Simulation summary

crystal; method; energy referenced to the starting point [eV]
Si: the Si(001) surface with 3 O and 2 Si added, structure 0065e1; r²SCAN; -0.18